First-principles data

[r²SCAN] Nb2TaSc3C6 (No. 12): formation energy = -0.84 eV per atom